Simulation summary

1. LaV$_{x}$Y$_{1-x}$O$_{3}$ (x = 0.875) (space group #14), random-alloy phase: r2SCAN+U mean atomic volume 12.6 Å3/atom
2. Pb$_{3}$Ca(100) slab (space group #221), top layer CaPb, then 2 Pb: r2SCAN work function Φ 3.07 eV
3. rhombohedral GaLaO$_{3}$ (space group #167), gallium on the lanthanum site ($\mathrm{Ga_{La}}$): r2SCAN with HSE06 band edges ε(+/0) − E$_{v}$ 0.98 eV, E$_{c}$ − ε(+/0) 4.49 eV, ε(0/2-) − E$_{v}$ 3.36 eV, E$_{c}$ − ε(0/2-) 2.11 eV
4. Au$_{4}$Sr$_{2}$Ge$_{3}$Si(100) slab (space group #115), top layer SrAu$_{2}$Ge$_{2}$, then SrAu$_{2}$GeSi: r2SCAN work function Φ 3.98 eV
5. β-MgSO$_{4}$, magnesium-site vacancy ($\mathrm{V_{Mg}}$), in the growth that favours it most: r2SCAN with HSE06 band edges energy of formation for net charge +2 with the electron chemical potential at the VBM 3.18 eV, energy of formation for net charge +1 with the electron chemical potential at the VBM 3.49 eV, energy of formation for net charge -1 with the electron chemical potential at the VBM 4.43 eV, energy of formation for net charge -2 with the electron chemical potential at the VBM 7.15 eV
6. Hf$_{3}$CN$_{2}$(001) slab (space group #71), top layer HfN, then HfC: r2SCAN surface energy γ 2.69 J m⁻²
7. SnAl$_{4}$Se$_{7}$ (space group #7), substitutional nitrogen impurity at the selenium site ($\mathrm{N_{Se}}$), site 2a at 0.21 0.24 0.93: r2SCAN+rVV10 with HSE06 band edges (remark: further charges may be stable) number of singly occupied orbitals in the 0 charge state 1, number of singly occupied orbitals in the -1 charge state 0.00
8. AcCl$_{3}$(12$\bar{3}$0) slab (space group #176), top layer Cl, then Cl, Ac and 2 Cl: r2SCAN+rVV10 calculated surface bandgap E$_{g}$ 5.32 eV
9. In$_{6}$ZrSc$_{5}$(123) slab (space group #71), top layer In6ZrSc5, then In6ZrSc5: r2SCAN work function Φ 4.00 eV
10. SrSc$_{2}$Se$_{4}$O$_{12}$ (space group #2), oxygen-site vacancy ($\mathrm{V_{O}}$), site 2i at 0.15 0.65 0.9, in the growth that favours it most: r2SCAN with HSE06 band edges (remark: further charges may be stable) formation energy ΔE$_{f}$ with the Fermi level at the center of the bandgap 1.93 eV
11. CsCl-type CuGd(111) slab, top layer Gd, then Cu: r2SCAN work function Φ 2.44 eV
12. GaRu$_{5}$Sc$_{2}$Si$_{2}$ (space group #127), single nickel impurity atom: r2SCAN (remark: it replaces Ru) solution enthalpy at the solid solubility limit 0.07 eV, solute relaxation volume -2.3 Å³ per solute atom
13. Bi3InMo2O12 (space group C2/c), Bi on In's site, in the growth that favours it most: r2SCAN with HSE06 band edges (remark: further charges may be stable) energy of formation for net charge +2 with the electron chemical potential at the VBM -2.39 eV, energy of formation for net charge +1 with the electron chemical potential at the VBM -0.96 eV, energy of formation for net charge 0 with the electron chemical potential at the VBM 0.36 eV
14. RuSrO$_{4}$ (space group #88), neutral oxygen-site vacancy ($\mathrm{V_{O}}$), O-rich: r2SCAN formation energy 2.45 eV
15. Mn$_{2}$ZnSe$_{4}$(111) slab (space group #227), top layer half a plane of Mn, then Zn: r2SCAN mean tensile surface stress (τ$_{11}$ + τ$_{22}$)/2 -0.3 N/m
16. HgCu$_{2}$GeSeS$_{3}$ (space group #8), substitutional lanthanum impurity at the mercury site ($\mathrm{La_{Hg}}$): r2SCAN with HSE06 band edges ε(+/0) − E$_{v}$ 0.94 eV, E$_{c}$ − ε(+/0) 0.01 eV